r2SCAN+U predicts that Lu$_{3}$BiMo$_{2}$O$_{12}$ (No. 2) has a K$_{0}$ of 111 GPa.